First-principles data

- Y-doped antipolar orthorhombic Pbca HfO₂ with 12.5% Y on the cation sites and 3.12% charge-compensating O vacancies on the O sites, epitaxial constraint: polar phase (001), biaxial strain -2%, orientation of lowest energy for this phase, 1 SQS, Hf₂₈Y₄O₆₂: r2SCAN+rVV10 (remark: not checked against measurements) pseudocubic short-axis length 4.956 Å, intermediate edge length of the pseudocubic cell 5.139 Å, long-axis lattice parameter of the pseudocubic cell 5.269 Å
- Gd-doped antipolar orthorhombic Pbca HfO₂ with 6.25% Gd on the cation sites and 1.56% charge-compensating O vacancies on the O sites, epitaxial constraint: polar phase (111), biaxial strain -2%, orientation of lowest energy for this phase, 1 SQS, Hf₃₀Gd₂O₆₃: r2SCAN meta-GGA (remark: not checked against measurements) pseudocubic short-axis length 5.014 Å, intermediate edge length of the pseudocubic cell 5.056 Å, long-axis lattice parameter of the pseudocubic cell 5.202 Å
- cation-anion co-doped m-ZrO₂ (P21/c), Sc on 6.25% of cation sites, Cl on 3.12% of anion sites, cell and ions relaxed to zero stress, single Zr₃₀Sc₂O₆₂Cl₂ SQS cell: DFT-LDA (remark: not checked against measurements) pseudocubic short-axis length 5.094 Å, intermediate edge length of the pseudocubic cell 5.205 Å, long-axis lattice parameter of the pseudocubic cell 5.221 Å
- polar orthorhombic (Pca21) ZrO2 with Al on 12.5% of the cation sites and compensating vacancies on 3.12% of the O sites, clamped to the polar phase's (111) plane at +2% biaxial strain, in its own lowest orientation, one quasi-random Zr28Al4O62 cell: DFT (PBEsol) (remark: not checked against measurements; the best-oriented polar phase is strongly distorted) pseudocubic short-axis length 5.047 Å, intermediate edge length of the pseudocubic cell 5.090 Å, long-axis lattice parameter of the pseudocubic cell 5.238 Å
- tetragonal (P42/nmc) HfO2 with Eu on 18.8% of the cation sites and compensating vacancies on 4.69% of the O sites, stress-free, one quasi-random Hf26Eu6O61 cell: r2SCAN+rVV10 (remark: not checked against measurements; the tetragonal cell is distorted, and is tetragonal only on average; nearer to cubic than to tetragonal) pseudocubic short-axis length 5.134 Å, intermediate edge length of the pseudocubic cell 5.140 Å, long-axis lattice parameter of the pseudocubic cell 5.155 Å
- ZrO₂:Ca (Pca2₁, 6.25% cation-site substitution, 3.12% of O sites vacant for charge balance), epitaxial constraint: polar phase (001), biaxial strain -2%, orientation of lowest energy for this phase, 1 SQS, Zr₃₀Ca₂O₆₂: r2SCAN meta-GGA (remark: not checked against measurements) pseudocubic short-axis length 4.999 Å, intermediate edge length of the pseudocubic cell 5.134 Å, long-axis lattice parameter of the pseudocubic cell 5.301 Å
- HfO₂:Lu (6.25 cat%) in the monoclinic P21/c phase with compensating V_O on 1.56% of sites, epitaxial constraint: polar phase (111), biaxial strain -2%, orientation of lowest energy for this phase, 1 SQS, Hf₃₀Lu₂O₆₃: DFT (PBEsol) (remark: not checked against measurements; the monoclinic phase is strongly distorted) pseudocubic short-axis length 5.039 Å, intermediate edge length of the pseudocubic cell 5.144 Å, long-axis lattice parameter of the pseudocubic cell 5.334 Å
- HfO₂, tetragonal, S.G. P42/nmc, cation sites 3.12% Al and 3.12% P, cell and ions relaxed to zero stress, single Hf₃₀AlPO₆₄ SQS cell: DFT-LDA (remark: not checked against measurements; the tetragonal cell is distorted, and is tetragonal only on average) pseudocubic short-axis length 4.999 Å, intermediate edge length of the pseudocubic cell 5.000 Å, long-axis lattice parameter of the pseudocubic cell 5.113 Å
- Y,V co-doped antipolar orthorhombic Pbca HfO₂ with 6.25% Y and 6.25% V on the cation sites, cell and ions relaxed to zero stress, single Hf₂₈Y₂V₂O₆₄ SQS cell: r2SCAN+rVV10 (remark: not checked against measurements) pseudocubic short-axis length 4.987 Å, intermediate edge length of the pseudocubic cell 5.049 Å, long-axis lattice parameter of the pseudocubic cell 5.211 Å
- antipolar orthorhombic (Pbca) ZrO2 with Sc on 3.12% of the cation sites and Cl on 1.56% of the anion sites, stress-free, one quasi-random Zr31ScO63Cl cell: r2SCAN meta-GGA (remark: not checked against measurements) pseudocubic short-axis length 5.058 Å, intermediate edge length of the pseudocubic cell 5.109 Å, long-axis lattice parameter of the pseudocubic cell 5.282 Å
- antipolar orthorhombic (Pbca) HfO2 with La on 9.38% of the cation sites and P on 9.38% of the cation sites, stress-free, one quasi-random Hf26La3P3O64 cell: r2SCAN meta-GGA (remark: not checked against measurements) pseudocubic short-axis length 5.054 Å, intermediate edge length of the pseudocubic cell 5.088 Å, long-axis lattice parameter of the pseudocubic cell 5.324 Å
- Al,Nb co-doped antipolar orthorhombic Pbca HfO₂ with 6.25% Al and 6.25% Nb on the cation sites, epitaxial constraint: polar phase (001), biaxial strain -2%, orientation of lowest energy for this phase, 1 SQS, Hf₂₈Al₂Nb₂O₆₄: DFT (PBEsol) (remark: not checked against measurements) pseudocubic short-axis length 4.881 Å, intermediate edge length of the pseudocubic cell 5.126 Å, long-axis lattice parameter of the pseudocubic cell 5.189 Å
- tetragonal (P42/nmc) HfO2 with La on 6.25% of the cation sites and H on 3.12% of the anion sites, stress-free, one quasi-random Hf30La2O62H2 cell: r2SCAN meta-GGA (remark: not checked against measurements; the tetragonal cell is distorted, and is tetragonal only on average) pseudocubic short-axis length 5.097 Å, intermediate edge length of the pseudocubic cell 5.115 Å, long-axis lattice parameter of the pseudocubic cell 5.213 Å
- aluminum-doped antipolar orthorhombic Pbca ZrO₂ with 6.25% of cation sites taken by Al, 1.56% of O sites vacant for charge compensation and dopants filling consecutive adjacent cation planes normal to the polar-phase c axis, unstrained Zr₃₀Al₂O₆₃ supercell: DFT-LDA (remark: not checked against measurements) pseudocubic short-axis length 4.973 Å, intermediate edge length of the pseudocubic cell 5.015 Å, long-axis lattice parameter of the pseudocubic cell 5.179 Å
- Hf₀.₇₅Zr₀.₂₅O₂:Ca (3.12 cat%) in the monoclinic P21/c phase with compensating V_O on 1.56% of sites, cell and ions relaxed to zero stress, single Hf₂₃Zr₈CaO₆₃ SQS cell: DFT (PBEsol) (remark: not checked against measurements) pseudocubic short-axis length 5.118 Å, intermediate edge length of the pseudocubic cell 5.187 Å, long-axis lattice parameter of the pseudocubic cell 5.290 Å
- ZrO₂, tetragonal, S.G. P42/nmc, cation sites 6.25% Zn and 6.25% W, cell and ions relaxed to zero stress, single Zr₂₈Zn₂W₂O₆₄ SQS cell: r2SCAN+rVV10 (remark: not checked against measurements) pseudocubic short-axis length 5.070 Å, intermediate edge length of the pseudocubic cell 5.074 Å, long-axis lattice parameter of the pseudocubic cell 5.238 Å
- tetragonal P42/nmc HfO₂ co-doped with V on 12.5% of cation sites and N on 6.25% of anion sites, cell and ions relaxed to zero stress, single Hf₂₈V₄O₆₀N₄ SQS cell: HSE06 hybrid DFT (remark: not checked against measurements; the tetragonal cell is distorted, and is tetragonal only on average) pseudocubic short-axis length 5.036 Å, intermediate edge length of the pseudocubic cell 5.040 Å, long-axis lattice parameter of the pseudocubic cell 5.268 Å
- HfO₂:La (Pca2₁, 12.5% cation-site substitution, 3.12% of O sites vacant for charge balance), epitaxial constraint: polar phase (001), biaxial strain 0%, orientation of lowest energy for this phase, 1 SQS, Hf₂₈La₄O₆₂: DFT-LDA (remark: not checked against measurements) pseudocubic short-axis length 5.049 Å, intermediate edge length of the pseudocubic cell 5.098 Å, long-axis lattice parameter of the pseudocubic cell 5.211 Å
- Mg/W co-doped orthorhombic Pbcn Hf₀.₅Zr₀.₅O₂ with 3.12% Mg and 3.12% W on the cation sites, cell and ions relaxed to zero stress, single Hf₁₅Zr₁₅MgWO₆₄ SQS cell: r2SCAN+rVV10 (remark: not checked against measurements) pseudocubic short-axis length 4.939 Å, intermediate edge length of the pseudocubic cell 5.195 Å, long-axis lattice parameter of the pseudocubic cell 5.681 Å
- antipolar orthorhombic (Pbca) ZrO2 with In on 6.25% of the cation sites and compensating vacancies on 1.56% of the O sites, clamped to the polar phase's (001) plane at -2% biaxial strain, in its own lowest orientation, one quasi-random Zr30In2O63 cell: r2SCAN+rVV10 (remark: not checked against measurements) pseudocubic short-axis length 4.968 Å, intermediate edge length of the pseudocubic cell 5.164 Å, long-axis lattice parameter of the pseudocubic cell 5.271 Å
- ZrO₂:Y,V (6.25 and 6.25 cat%, respectively) in the monoclinic P21/c phase, cell and ions relaxed to zero stress, single Zr₂₈Y₂V₂O₆₄ SQS cell: r2SCAN meta-GGA (remark: not checked against measurements) pseudocubic short-axis length 5.149 Å, intermediate edge length of the pseudocubic cell 5.195 Å, long-axis lattice parameter of the pseudocubic cell 5.383 Å
- HfO₂, tetragonal, S.G. P42/nmc, cation sites 6.25% Ca and 12.5% Nb, cell and ions relaxed to zero stress, single Hf₂₆Nb₄Ca₂O₆₄ SQS cell: DFT-LDA (remark: not checked against measurements; the tetragonal cell is distorted, and is tetragonal only on average) pseudocubic short-axis length 5.010 Å, intermediate edge length of the pseudocubic cell 5.029 Å, long-axis lattice parameter of the pseudocubic cell 5.117 Å
- Hf₀.₅Zr₀.₅O₂:Sc,W (12.5 and 6.25 cat%, respectively) in the monoclinic P21/c phase, cell and ions relaxed to zero stress, single Hf₁₃Zr₁₃Sc₄W₂O₆₄ SQS cell: HSE06 hybrid DFT (remark: not checked against measurements) pseudocubic short-axis length 5.120 Å, intermediate edge length of the pseudocubic cell 5.164 Å, long-axis lattice parameter of the pseudocubic cell 5.297 Å
- P42/nmc tetragonal Hf₀.₅Zr₀.₅O₂:N (3.12% of anion sites) with charge-compensating V_O (1.56% of O sites), epitaxial constraint: polar phase (111), biaxial strain -2%, orientation of lowest energy for this phase, 1 SQS, Hf₁₆Zr₁₆O₆₁N₂: DFT-LDA (remark: not checked against measurements) pseudocubic short-axis length 5.019 Å, intermediate edge length of the pseudocubic cell 5.029 Å, long-axis lattice parameter of the pseudocubic cell 5.076 Å
- cation-anion co-doped m-ZrO₂ (P21/c), V on 3.12% of cation sites, N on 1.56% of anion sites, cell and ions relaxed to zero stress, single Zr₃₁VO₆₃N SQS cell: r2SCAN meta-GGA (remark: not checked against measurements) pseudocubic short-axis length 5.150 Å, intermediate edge length of the pseudocubic cell 5.210 Å, long-axis lattice parameter of the pseudocubic cell 5.330 Å
- tetragonal P42/nmc ZrO₂ co-doped with V on 6.25% of cation sites and N on 3.12% of anion sites, cell and ions relaxed to zero stress, single Zr₃₀V₂O₆₂N₂ SQS cell: DFT-LDA (remark: not checked against measurements) pseudocubic short-axis length 5.028 Å, intermediate edge length of the pseudocubic cell 5.028 Å, long-axis lattice parameter of the pseudocubic cell 5.128 Å
- antipolar orthorhombic (Pbca) HfO2 with Sr on 6.25% of the cation sites and compensating vacancies on 3.12% of the O sites, clamped to the polar phase's (001) plane at -2% biaxial strain, in its own lowest orientation, one quasi-random Hf30Sr2O62 cell: DFT (PBEsol) (remark: not checked against measurements) pseudocubic short-axis length 4.922 Å, intermediate edge length of the pseudocubic cell 5.149 Å, long-axis lattice parameter of the pseudocubic cell 5.248 Å
- (Al, Gd)-codoped Hf₀.₅Zr₀.₅O₂ in the antipolar Pbca structure (6.25% and 6.25% cation substitution, respectively, with compensating vacancies at 3.12% of O sites), cell and ions relaxed to zero stress, single Hf₁₄Zr₁₄Al₂Gd₂O₆₂ SQS cell: r2SCAN meta-GGA (remark: not checked against measurements) pseudocubic short-axis length 5.055 Å, intermediate edge length of the pseudocubic cell 5.085 Å, long-axis lattice parameter of the pseudocubic cell 5.221 Å
- HfO₂:Sc (Pca2₁, 6.25% cation-site substitution, 1.56% of O sites vacant for charge balance), epitaxial constraint: polar phase (111), biaxial strain +1%, orientation of lowest energy for this phase, 1 SQS, Hf₃₀Sc₂O₆₃: r2SCAN meta-GGA (remark: not checked against measurements) pseudocubic short-axis length 5.046 Å, intermediate edge length of the pseudocubic cell 5.093 Å, long-axis lattice parameter of the pseudocubic cell 5.261 Å
- Pr-doped antipolar orthorhombic Pbca HfO₂ with 12.5% Pr on the cation sites and 3.12% charge-compensating O vacancies on the O sites, cell and ions relaxed to zero stress, single Hf₂₈Pr₄O₆₂ SQS cell: r2SCAN+rVV10 (remark: not checked against measurements) pseudocubic short-axis length 5.076 Å, intermediate edge length of the pseudocubic cell 5.141 Å, long-axis lattice parameter of the pseudocubic cell 5.243 Å
- antipolar orthorhombic (Pbca) Hf0.25Zr0.75O2 with Ca on 6.25% of the cation sites and compensating vacancies on 3.12% of the O sites, stress-free, one quasi-random Zr23Hf7Ca2O62 cell: DFT-LDA (remark: not checked against measurements) pseudocubic short-axis length 4.977 Å, intermediate edge length of the pseudocubic cell 5.062 Å, long-axis lattice parameter of the pseudocubic cell 5.217 Å
- cation-anion co-doped m-Hf₀.₅Zr₀.₅O₂ (P21/c), La on 12.5% of cation sites, F on 6.25% of anion sites, cell and ions relaxed to zero stress, single Hf₁₄Zr₁₄La₄O₆₀F₄ SQS cell: HSE06 hybrid DFT (remark: not checked against measurements) pseudocubic short-axis length 5.231 Å, intermediate edge length of the pseudocubic cell 5.248 Å, long-axis lattice parameter of the pseudocubic cell 5.398 Å